{"compound": "magnesium monoxide", "space_group": "Fm-3m", "system": "O primary knock-on atom (PKA), bonded to 6 Mg, 184-atom cell at 0 K, kicked along [-0.24 -0.73 1], 37° from pointing at a bonded neighbour, on a line that passes 0.7 Å from the O atom 2.9 Å ahead, one trajectory after a recoil of 24.8 eV", "method": "PBEsol on r²SCAN geometries", "remark": "not checked against measurements", "energy stored in the relaxed damage [eV]": 9.19}
{"compound": "gaseous IrCp(CO)(PMe3)", "system": "name: carbonyl(cyclopentadienyl)(trimethylphosphine)iridium", "method": "binary-encounter-Bethe (BEB) theory on Hartree-Fock orbitals with an ωB97M-V threshold", "remark": "not checked against measurements; Hartree-Fock's electronic state may differ from DFT's", "peak total electron-impact ionization cross section [Å²]": 31.6, "electron energy at the peak of the ionization cross section [eV]": 74}
{"compound": "a-Al2O3 with an OH site density of 7.2 sites/nm²", "system": "reaction [C6H5N]H* + Ru(EtCp)2 → [C6H5N]Ru(EtCp)* + EtCpH (Ru(EtCp)2 = bis(ethylcyclopentadienyl)ruthenium) at a full inhibitor layer of aniline (bound by aniline + OH* → C6H6N* + H2O; 4.5 per nm²), less one molecule per cell,, 1.11 nm² cell", "method": "r²SCAN+rVV10", "remark": "not checked against measurements; one patch of a glass that a learned potential made; the slab has a lower form", "reaction energy (from the separated reactants to the adsorbed products) [eV]": 2.28, "reaction energy (from the separated reactants to the separated products) [eV]": 2.22}
{"compound": "amorphous InGaZnO4 of low density (4.75 g/cm³)", "system": "O atom (bonded to 2 Ga and 1 Zn at 1.82 to 2.14 Å), defect-free, quenched sample 2", "method": "LAK on r²SCAN geometries", "remark": "such values missed their lab check; a learned potential made the glass", "quadrupole coupling C_Q of ¹⁷O [MHz]": -5.12}
{"compound": "the aqueous conversion of [Pb(C6H5O7)(H2O)2]⁻ (square pyramidal, singlet, ligand bound by 1 alcohol OH and 2 carboxyl O, protonated at coordinated alcohol O) to [Pb(C6H5O7)(H2O)3]⁻ (octahedral, singlet, ligand bound by 1 alcohol OH and 2 carboxyl O, protonated at coordinated alcohol O)", "system": "balanced by liquid water; ligand, in any protonation state: citrate", "method": "ωB97M-V/SMD//B3LYP-D4 with 12 explicit outer waters and a learned potential's vibrations", "remark": "not checked against measurements; unsure by about 10 kJ/mol", "standard Gibbs energy change at 25 °C [kJ/mol]": 8.0}
{"compound": "Hf2Si2O5N2 glass", "system": "reaction Hf-O + HF → Hf-F + H-O of one molecule with one Hf-O bond, at one 2.04 Å bond picked for a low transition state, with the attacked Hf bonded to 2 N and 3 O, and the leaving O to 3 Hf at angles of 100° and 143° to the bond", "method": "PBE0-D3(BJ) on r²SCAN+rVV10 geometries", "remark": "barely checked against measurements; a learned potential made the glass; probably about 0.2 eV too low, to judge by coupled cluster on molecules; the search is unsure in glasses with a metal; the attacked bond doesn't fully break", "transition-state energy (relative to the free gas and the empty glass) [eV]": -0.63, "activation barrier (from the molecule's lowest state beside the bond) [eV]": 0.12}
{"compound": "α-tin(II) oxide", "space_group": "P4/nmm", "system": "P_O defect", "method": "r²SCAN+rVV10", "distance from the P atom to its nearest neighbour, Sn (charge -1) [Å]": 2.49, "displacement of the P atom from the lattice site (charge -1) [Å]": 0.44}
{"compound": "thermal atomic layer deposition of Ru on Ru(0001) from RuF5 and N2H4, with RuF5 dosed first", "system": "doses: 10 Pa for 2 s then 100 Pa for 10 s, with 5 s purges", "method": "a mean-field microkinetic model on r²SCAN+rVV10//rev-vdW-DF2 (worse than guessing on published processes)", "remark": "this model missed its lab check; no growth of Ru; that may be false, as this functional puts deposition too far uphill; not yet steady", "net Ru growth per cycle (100 °C) [atoms/nm²]": 0.0086}